formula & case & method & remark & net spin on the atom (in its Voronoi cell) [electrons] & net s spin on the atom (in its PAW sphere) [electrons] & net p spin on the atom (in its PAW sphere) [electrons] & net d spin on the atom (in its PAW sphere) [electrons] \\
\hline
Si (silicon) & V$_{Si}$-Sb$_{Si}$ pair, charge -2, spin 1/2, about D3d symmetry, nucleus: Si with 3 Si at 2.34 to 2.39 Å and 1 Sb at 2.82 Å, with the most spin, mean of 6 alike & HSE06 & probably depends on the cell's size; sensitive to the k-mesh & 0.075 & 0.006 & 0.021 & 0.001 \\